First-principles data

Pb5SSe2Te2 in R3m, #160; DFT-PBEsol; formation energy -0.47 eV per atom
SnInAu in P42/mmc, #131; optB86b-vdW; formation energy -0.19 eV per atom
Zn3CdSSeTe2 in Cm; DFT (r2SCAN); formation energy -0.68 eV per atom
WV6Ge in Pm-3, #200; GAM; formation energy -0.18 eV per atom
BaAl2GaSi in I4mm; rev-vdW-DF2; formation energy -0.35 eV per atom
SnCd4Sb in P4/mmm, #123; DFT-PBEsol; formation energy 0.09 eV per atom
MgCdSSe in R3m, #160; DFT (LDA) (remark: doubtful: it includes the strain energy of another functional's geometry); formation energy -0.97 eV per atom
Sc2S in P4/nmm; SG4; formation energy -1.29 eV per atom
Zn3BeSe4 in P-4m2, #115; DFT (r2SCAN); formation energy -0.85 eV per atom
Ag4Zn2Ga in Cmmm; DFT-PBEsol; formation energy 0.01 eV per atom
SrCd4O5 in I4/m, #87; WC; formation energy -1.64 eV per atom
HgBaF4 in P4/mmm, #123; DFT-PBEsol; formation energy -2.63 eV per atom
Au2Ge2BiSb in Pm; WC (remark: doubtful: it includes the strain energy of another functional's geometry); formation energy 0.02 eV per atom
Pb2ZrSrO7 in C2, #5; optB88-vdW (remark: doubtful: it includes the strain energy of another functional's geometry); formation energy -2.09 eV per atom
Ag3Cd2 in Immm, #71; hybrid DFT (HSE06); formation energy -0.08 eV per atom
In4SbN3 in Pm-3m, #221; DFT-PBEsol; formation energy 0.84 eV per atom
gittinsite (ZrCaSi2O7); r²SCAN+D3(BJ)-ATM (remark: doubtful: it includes the strain energy of another functional's geometry); formation energy -3.38 eV per atom
ZnPdPtZr in Imm2, #44; optB88-vdW (remark: doubtful: it includes the strain energy of another functional's geometry); formation energy -0.79 eV per atom
PdPtFeNb in I-4m2, #119; DFT-PBEsol; formation energy -0.34 eV per atom
InSiTe3 in P-31m; DFT (LDA); formation energy -0.18 eV per atom
Ga2Al4P3As3 in P3m1; r²SCAN+D4; formation energy -0.59 eV per atom
Cu2BaAsP in I4mm, #107; DFT-PBEsol; formation energy -0.56 eV per atom
Nb4B2SnSe in P-6m2, #187; DFT-PBEsol; formation energy -0.66 eV per atom
SnNa2MgSSe3 in Cm, #8; BEEF-vdW; formation energy -0.94 eV per atom
Cd2Mg4TeSe5 in P1, #1; PET-OMAD-S (machine-learned potential); formation energy -0.94 eV per atom
Cu2SrBaP2 in P-3m1, #164; PET-OMAD-S (machine-learned potential); formation energy -0.81 eV per atom
Mg2ScTi3C2Sn2 in Fmmm, #69; DFT-PBEsol; formation energy -0.46 eV per atom
SnPd5Se2 in I4/mmm, #139; rVV10; formation energy -0.35 eV per atom
Mo3B2 in P4/mbm, #127; hybrid DFT (HSE06) (remark: doubtful: it includes the strain energy of another functional's geometry); formation energy -0.41 eV per atom
Ga3IrSr in I4mm, #107; SevenNet-l3i5 (machine-learned potential); formation energy -0.53 eV per atom
PdCoZr4 in P4/mmm, #123; hybrid DFT (HSE06) (remark: doubtful); formation energy -0.44 eV per atom
Mg2Sc2Cu in I4/mmm; SevenNet-0 (machine-learned potential); formation energy -0.15 eV per atom